We ran HSE06 on Bi_Si–Va_Si in Si (charge +1, spin 1, about Cs symmetry, nucleus: Si with 3 Si at 2.34 to 2.35 Å, with the most spin, mean of 2 alike) (remark: the ground state is unsure; the isotropic part lacks core polarization) and found that its smallest-magnitude principal value of the ²⁹Si hyperfine tensor is -99.9 MHz, its intermediate-magnitude principal value of the ²⁹Si hyperfine tensor is -100 MHz and its ²⁹Si A-tensor eigenvalue of greatest magnitude is -173 MHz.